LAK ΔSCF on r²SCAN geometries run on InGaZnO4 in the amorphous phase, In atom (with a share of the trapped electrons; neighbours O at 2.14, 2.22, 2.24, 2.41 and 2.47 Å; nearest metal Zn at 2.61 Å; 2.01 Å from the defect) at an O vacancy holding one H (charge -1; as H on metal; the missing O was bonded to 3 In and 1 Zn; nearest metals Zn at 1.7 Å, In at 2.0 Å, In at 2.3 Å, In at 2.3 Å and Zn at 3.0 Å) (remark: not checked against measurements; a learned potential made the glass; it may ionize in a larger cell; metals trap two of the electrons, and in HSE06 such forms are almost never as stable as charge +1; without the cell's charged background, about 0.2 eV higher per unit of positive charge) finished: core-level In 3d binding-energy shift (relative to its element's mean in the defect-free film) = -0.78 eV